Calculated properties

## corundum (Al2O3), defect pair of Hf on the Al site and a vacant Al site (Hf_Al–Va_Al), charge +2, spin 2, about C1 symmetry, nucleus: O with 3 Al at 1.89 to 1.96 Å, 3.22 Å from the atom with the most spin
HSE results
remark: the ground state is unsure
¹⁷O A-tensor eigenvalue of smallest magnitude: 17.6 MHz
¹⁷O A-tensor eigenvalue of intermediate magnitude: 18.4 MHz
¹⁷O principal hyperfine coupling constant (largest in magnitude): -74.5 MHz
core-polarization contribution to the ¹⁷O isotropic hyperfine coupling constant: 26.1 MHz

## [Ce(C6H5O7)(H2O)6](aq), capped square antiprismatic, doublet, ligand bound by 1 alcohol OH and 2 carboxyl O, protonated at coordinated alcohol O; ligand, in any protonation state: citrate
ωB97M-V/SMD//B3LYP-D4 with 12 explicit outer waters results
net IAO charge on the outer-sphere waters: 0.02 e

## amorphous In-Ga-Zn oxide (In:Ga:Zn = 1:4:1), O atom (neighbours Ga at 1.89 Å (which has 5 O), Ga at 1.94 Å (6 O), In at 2.10 Å (6 O)), defect-free, quenched sample 4, 1 eV broadening, energy scale calibrated to ZnO's measured peak
LAK with a full core hole on r2SCAN geometries results
remark: not checked against measurements; a learned potential made the glass
O K-edge XANES peak height (absolute cross section, peak 1 of 3): 0.91 Mb
oxygen K-edge photoabsorption cross section at peak 2 of 3: 0.87 Mb
oxygen K-edge X-ray absorption cross section at peak 3 of 3: 0.66 Mb

## amorphous In-Ga oxide (In:Ga = 1:2), O atom (bonded to 1 In and 2 Ga at 1.82 to 2.22 Å), defect-free, quenched sample 6
r²SCAN results
remark: such values missed their lab check; a learned potential made the glass
¹⁷O NMR quadrupolar coupling parameter C_Q: 4.98 MHz
asymmetry parameter η of the electric field gradient tensor: 0.74

## C on O's site with added H near the interface of amorphous Al2O3 on amorphous InGaZnO4, 1.2 Å into the amorphous InGaZnO4 from interface 1
HSE results
remark: one site in one model; a metastable level; the glass itself may hold the carrier; the passivant doesn't stay bonded at the defect; includes a wider rearrangement of the stack; this method missed its lab check
ε(+2/+1) − E_VBM, a-InGaZnO4: 2.44 eV

## slab model of the orthorhombic Pca21 HfO2 (100) surface (free-standing, 6 cation layers), 1×2 surface cell, polar axis c, bare, 1 Nb and 1 N replacing Hf and O respectively per 51 Å² cell, dopants in the outermost cation layer
one-shot HSE06 on r2SCAN+rVV10 orbitals and geometries results
remark: the same calculation in r2SCAN+rVV10 missed its lab check; the doped film is only metastable; the doped film is only metastable with the dopants in the middle
segregation energy from the film center, negative if favorable: -0.855 eV per Nb

## TiN (space group #225), [11-2]-oriented open step on the titanium-terminated (111) face, (153) vicinal surface, unreconstructed, single-layer step, terrace 4.5 Å, lowest-energy edge termination in PBEsol at midway chemical potentials, lowest-coordinated atom Ti with 3 neighbours, nonstoichiometric with +1 N per period w.r.t. bulk and terraces
LDA on rescaled PBEsol geometries results
remark: such dipoles came out smaller than the few measured ones
step dipole per period along the edge (positive values lower the work function): 0.930 D

## inward diffusion of B at the Ru(10-11) surface, 1.5 B atoms/nm², from its most stable site on the surface to that up to 2.15 Å deep
RPBE + harmonic transition-state theory on rescaled rev-vdW-DF2 geometries and vibrations results
remark: not checked against measurements
log₁₀(k/s⁻¹) at 200 °C: -5.7
log₁₀(k/s⁻¹) at 300 °C: -2.4
log₁₀(k/s⁻¹) at 400 °C: 0.0

## thermal ALD of Ni2Al3 on Al-terminated Ni2Al3(10-11) from NiCp2, then AlI3, then H2, doses: 10 Pa for 2 s then 100 Pa for 10 s then 100 Pa for 10 s, with 5 s purges
a mean-field microkinetic model on r2SCAN+rVV10//rev-vdW-DF2 (worse than guessing on published processes) results
remark: this model missed its lab check; the model has no sink for the precursor's carbon, so any that stays limits growth; no growth of Ni2Al3; that may be false, as this functional puts deposition too far uphill
net Al deposition per ALD cycle at 100 °C: 0.00 atoms/nm²
net Ni deposition per ALD cycle at 100 °C: 0.00 atoms/nm²
net Al deposition per ALD cycle at 300 °C: 0.00 atoms/nm²
net Ni deposition per ALD cycle at 300 °C: 0.00 atoms/nm²

## amorphous Ga-Zn mixed oxide with a molar Ga-to-Zn ratio of 1:2, Zn atom (bonded to 4 O; 3.43 Å from the defect) at an O vacancy holding one H (charge +1; as H on metal; the missing O was bonded to 1 Ga and 3 Zn; nearest metals Ga at 1.8 Å, Zn at 2.0 Å, Zn at 2.3 Å, Zn at 3.1 Å and Ga at 3.4 Å)
LAK on r2SCAN geometries results
remark: such values missed their lab check; a learned potential made the glass; includes a lasting rearrangement of the glass
⁶⁷Zn NQCC (C_Q): 21.1 MHz

## pristine In0.5Ga0.5As (110) facet, surface In atom (bonded to 3 As, and to 2 F of the adsorbate; 2.4 Å below the adsorbate-free surface's top heavy atom) beside reacted ClF3 (split into Cl (on As and In), F (on Ga), F (on In) and F (on Ga and In)), adsorbed at an areal density of 0.69/nm²
HSE06 ΔSCF on r2SCAN+rVV10 geometries results
remark: its lab check passed, but had no case like this; the alloy is an ordered stand-in; its calibration, in a metal, may not carry over; other products may be lower
EB(In 3d5/2) (adsorbate-free surface E_vac = 0, calibrated to one experimental line): 449.22 eV

## (100) surface of LiF, ligand transfer F* + BBr3 → Br* + BFBr2, which hands Br to a top Li atom (originally bonded to 5 F), 1.18 nm² supercell
ωB97M-V//r2SCAN+rVV10 results
remark: not checked against measurements
adsorption energy E_ads prior to reaction, with negative values for exothermic adsorption: -0.89 eV
reaction energy at infinite separation of both reactants and products: -0.43 eV
reaction energy from the separated reactants to the adsorbed products, before desorption: -0.83 eV
desorption energy of the volatile product: 0.39 eV